crystal & system & functional & remark & result \\
\hline
WF$_{6}$ on β-Si$_{3}$N$_{4}$(10$\bar{1}$0) with surface coverages of 4.5 NH$_{2}$/nm² and 4.5 NH/nm² & associative (non-dissociative) adsorption at 0.76 nm⁻² & r2SCAN+rVV10 & a bond of the surface opens & Bader charge on the adsorbate (net, positive for electron loss) -0.56 e; vacuum level shift upon adsorption 1.26 eV \\
Al(acac)Cl adsorbed on Al-terminated NiAl(100) & acac: acetylacetonate & rev-vdW-DF2 & - & Bader charge on the adsorbate (net) -2.41 e; adsorption-induced work function change at a coverage of one adsorbate per 1.0 nm² 0.07 eV; highest harmonic vibrational frequency of the adsorbate 3039 1/cm \\
SiHI$_{2}$ on the Si-terminated tetragonal WSi$_{2}$(112) surface at an initial Cl coverage of 8.0 atoms/nm² & simulation cell of 1.24 nm² in the surface plane & rev-vdW-DF2 & the surface itself rearranges; the layer rearranges into a lower form than its reference; the layer has a lower arrangement that the search missed; may include a further rebuilding of the surface & Bader charge on the adsorbate (net) 0.03 e; adsorbate-induced work function change -0.06 eV; highest harmonic vibrational frequency of the adsorbate 2140 1/cm \\
SiH$_{2}$Cl on the Si-terminated (10$\bar{1}$2) surface of TaSi$_{2}$ precovered with 6.5 I/nm² & simulation cell of 1.53 nm² in the surface plane & rev-vdW-DF2 & an adsorbed state may be short-lived; the search may have missed a lower arrangement of the layer & Bader charge on the adsorbate (net) -0.24 e; adsorbate-induced work function change 0.09 eV; highest harmonic vibrational frequency of the adsorbate 2194 1/cm \\
Rh(acac)(cod) adsorbed on Rh(111) precovered with 23.5 B per nm² & 1.57 nm² cell, acac: acetylacetonate, cod: 1,5-cyclooctadiene & rev-vdW-DF2 & the surface itself rearranges; an adsorbed state may be short-lived; the layer has a lower arrangement that the search missed; the search may have missed a lower arrangement of the layer & Bader charge on the adsorbate (net) -0.64 e; adsorbate-induced work function change -1.15 eV; highest harmonic vibrational frequency of the adsorbate 3057 1/cm \\
CH3C(CH2)CH3 adsorbed on Al-terminated θ-CuAl2(001) precovered with 2.7 (Cp) per nm² & 1.83 nm² cell & rev-vdW-DF2 & - & Bader charge on the adsorbate (net) -0.01 e; adsorbate-induced work function change -0.05 eV; highest harmonic vibrational frequency of the adsorbate 3116 1/cm \\
MeOH adsorbed on GaAs(100)-(2×2), ending in As dimers with one H each & associative (non-dissociative) adsorption at 0.78 nm⁻² & r2SCAN+rVV10 & - & Bader charge on the adsorbate (net, positive for electron loss) -0.05 e; vacuum level shift upon adsorption -0.25 eV \\
surface-bound SiI$_{3}$ on silicon-terminated Mo$_{5}$Si$_{3}$(110) & - & rev-vdW-DF2 & some starts fell apart, so it may be short-lived & Bader charge on the adsorbate (net) -0.50 e; adsorption-induced work function change at a coverage of one adsorbate per 1.01 nm² -0.25 eV; highest harmonic vibrational frequency of the adsorbate 221 1/cm \\
CH$_{3}$O adsorbed on Mo(110) with an I precoverage of 5.3 nm⁻² & simulation cell of 1.12 nm² in the surface plane & rev-vdW-DF2 & the layer rearranges into a higher form than its reference, and a lower one may exist & Bader charge on the adsorbate (net) -0.62 e; adsorbate-induced work function change -0.23 eV; highest harmonic vibrational frequency of the adsorbate 3013 1/cm \\
HBr adsorbed on α-cristobalite SiO$_{2}$(101) with 4.9 NH$_{2}$ per nm² & associative (non-dissociative) adsorption at 0.61 nm⁻² & r2SCAN+rVV10 & the surface is metastable, as it has a lower form; at best metastable, as a reacted form is lower in r2SCAN+rVV10 & Bader charge on the adsorbate (net, positive for electron loss) -0.02 e; vacuum level shift upon adsorption 0.27 eV \\
AsH$_{3}$/bixbyite-In$_{2}$O$_{3}$(111) (clean surface) & associative (non-dissociative) adsorption at 0.56 nm⁻² & r2SCAN+rVV10 & at best metastable, as a reacted form is lower in r2SCAN+rVV10 & Bader charge on the adsorbate (net, positive for electron loss) 0.08 e; vacuum level shift upon adsorption -0.29 eV \\
CH$_{3}$CHI adsorbed on CH$_{2}$CHCH$_{2}$-precovered Ir(111) with 2.9 CH$_{2}$CHCH$_{2}$ per nm² & simulation cell of 1.03 nm² in the surface plane & rev-vdW-DF2 & - & Bader charge on the adsorbate (net) -0.03 e; adsorbate-induced work function change 0.04 eV; highest harmonic vibrational frequency of the adsorbate 3016 1/cm \\
HCOO(ads) on Ru(10$\bar{1}$5) at a preadsorbed p-cymene coverage of 0.6 nm⁻² & 1.69 nm² cell, cymene: p-cymene & rev-vdW-DF2 & the search may have missed a lower arrangement of the layer & Bader charge on the adsorbate (net) -0.62 e; adsorbate-induced work function change 0.05 eV; highest harmonic vibrational frequency of the adsorbate 2951 1/cm \\
Si$_{3}$H$_{8}$ on the Si-terminated (110) surface of Mo$_{3}$Si precovered with 7.4 Br/nm² & simulation cell of 1.35 nm² in the surface plane & rev-vdW-DF2 & it may split as it lands & Bader charge on the adsorbate (net) 0.00 e; adsorbate-induced work function change -0.01 eV; highest harmonic vibrational frequency of the adsorbate 2157 1/cm \\
NbI5 adsorbed on Si-terminated NbSi2(10-12) precovered with 6.5 CH3 per nm² & 1.53 nm² cell & rev-vdW-DF2 & the surface itself rearranges; includes a transfer of charge that depends on the cell, and is probably overstated; may include a further rebuilding of the surface & Bader charge on the adsorbate (net) -0.48 e; adsorbate-induced work function change 1.21 eV; highest harmonic vibrational frequency of the adsorbate 248 1/cm \\
N(CH$_{3}$)$_{2}$ adsorbed on the Co/Si termination of CoSi$_{2}$(110) & - & rev-vdW-DF2 & - & Bader charge on the adsorbate (net) -0.77 e; adsorption-induced work function change at a coverage of one adsorbate per 1.21 nm² -0.67 eV; highest harmonic vibrational frequency of the adsorbate 3038 1/cm \\
SiH3N(CH3)2 adsorbed on Co/Si-terminated CoSi(100) precovered with 13.7 Si per nm² & 1.17 nm² cell & rev-vdW-DF2 & - & Bader charge on the adsorbate (net) -0.04 e; adsorbate-induced work function change -1.31 eV; highest harmonic vibrational frequency of the adsorbate 3023 1/cm \\
AlH(CH3)2 adsorbed on Al-terminated RuAl(100) precovered with 1.9 tmm per nm² & 1.07 nm² cell, tmm: trimethylenemethane & rev-vdW-DF2 & - & Bader charge on the adsorbate (net) -0.35 e; adsorbate-induced work function change 0.04 eV; highest harmonic vibrational frequency of the adsorbate 2992 1/cm \\
SiH(NMe2)3 adsorbed on a free monolayer of WSe2 & associative (non-dissociative) adsorption at 0.66 nm⁻² & r2SCAN+rVV10 & - & Bader charge on the adsorbate (net, positive for electron loss) -0.01 e; vacuum level shift upon adsorption -0.28 eV \\
acetic acid adsorbed on hydroxylated tetragonal SrTiO3(001), SrO-ended, with 3.3 OH that bridge two Sr and 3.3 lattice OH per nm² & coverage 0.83 per nm², intact & r2SCAN+rVV10 & the real surface's reconstruction is left out; the surface is metastable, as it has a lower form; at best metastable, as a reacted form is lower in r2SCAN+rVV10; a bond of the surface opens & Bader charge on the adsorbate (net, positive for electron loss) -0.33 e; vacuum level shift upon adsorption 0.57 eV \\
Ta(cyclo[CCHCHCHCH])Cp adsorbed on N-terminated ε-TaN(10-11) & - & rev-vdW-DF2 & an adsorbate's ring lies on the surface, and has nearly left its metal & Bader charge on the adsorbate (net) -0.50 e; adsorption-induced work function change at a coverage of one adsorbate per 1.96 nm² -0.44 eV; highest harmonic vibrational frequency of the adsorbate 3154 1/cm \\
CH$_{3}$CH$_{2}$CH$_{2}$C* on Al/Cu-terminated η2-CuAl(001), Miller indices in the b < c < a setting & - & rev-vdW-DF2 & - & Bader charge on the adsorbate (net) -1.63 e; adsorption-induced work function change at a coverage of one adsorbate per 1.23 nm² -0.21 eV; highest harmonic vibrational frequency of the adsorbate 3002 1/cm \\
atomic I adsorbed on Si-terminated NiSi2(111) precovered with 6.1 I per nm² & 1.15 nm² cell & rev-vdW-DF2 & - & Bader charge on the adsorbate (net) -0.39 e; adsorbate-induced work function change -0.12 eV; highest harmonic vibrational frequency of the adsorbate 129 1/cm \\
H$_{2}$* on Al/Sc-terminated Al$_{3}$Sc(111) precovered with 4.3 N(CH$_{3}$)$_{2}$/nm² & simulation cell of 1.16 nm² in the surface plane & rev-vdW-DF2 & - & Bader charge on the adsorbate (net) -0.14 e; adsorbate-induced work function change -0.03 eV; highest harmonic vibrational frequency of the adsorbate 3485 1/cm \\
Zr(CH2)(CH3)Cp2 adsorbed on Al-terminated D023-ZrAl3(110) & - & rev-vdW-DF2 & - & Bader charge on the adsorbate (net) -0.93 e; adsorption-induced work function change at a coverage of one adsorbate per 2.45 nm² -0.49 eV; highest harmonic vibrational frequency of the adsorbate 3156 1/cm \\
AlH(CH$_{3}$)* on Al/Ir-terminated IrAl(110) precovered with 7.8 CH$_{3}$/nm² & simulation cell of 1.02 nm² in the surface plane & rev-vdW-DF2 & the surface itself rearranges; the layer rearranges into a higher form than its reference, and a lower one may exist & Bader charge on the adsorbate (net) 1.03 e; adsorbate-induced work function change -0.17 eV; highest harmonic vibrational frequency of the adsorbate 3012 1/cm \\
H* on O-precovered (13.4 nm⁻²) Ru/Si-terminated CsCl-type RuSi(110) & simulation cell of 0.97 nm² in the surface plane & rev-vdW-DF2 & the surface itself rearranges; the layer rearranges into a lower form than its reference; an adsorbed state may be short-lived; the layer has a lower arrangement that the search missed; may include a further rebuilding of the surface & Bader charge on the adsorbate (net) -0.17 e; adsorbate-induced work function change -0.07 eV; highest harmonic vibrational frequency of the adsorbate 1463 1/cm \\
CF$_{4}$ on the fluorinated anatase TiO$_{2}$(101) surface, terminal F 5.2 nm⁻², bridging F 5.2 nm⁻² & associative (non-dissociative) adsorption at 0.86 nm⁻² & r2SCAN+rVV10 & - & Bader charge on the adsorbate (net, positive for electron loss) 0.00 e; vacuum level shift upon adsorption -0.05 eV \\
HBr adsorbed on the bare a-Al$_{2}$O$_{3}$ surface (a = amorphous) & associative (non-dissociative) adsorption at 0.90 nm⁻² & r2SCAN+rVV10 & one small patch, and a learned potential made the glass; at best metastable, as a reacted form is lower in r2SCAN+rVV10 & Bader charge on the adsorbate (net, positive for electron loss) 0.01 e; vacuum level shift upon adsorption -0.03 eV \\
SiH3(NMe2) adsorbed on AlN(0001), with OH on three in four of the top Al atoms and H2O on the rest & associative (non-dissociative) adsorption at 1.00 nm⁻² & r2SCAN+rVV10 & the slab has an unscreened polarization field; the surface is metastable, as it has a lower form; at best metastable, as a reacted form is lower in r2SCAN+rVV10 & Bader charge on the adsorbate (net, positive for electron loss) 0.11 e; vacuum level shift upon adsorption -0.51 eV \\
Mo(N(CH3)2)4 adsorbed on Si-terminated tetragonal MoSi2(112) precovered with 4.8 CH3 per nm² & simulation cell of 1.65 nm² in the surface plane & rev-vdW-DF2 & - & Bader charge on the adsorbate (net) 0.34 e; adsorbate-induced work function change -1.18 eV; highest harmonic vibrational frequency of the adsorbate 3039 1/cm \\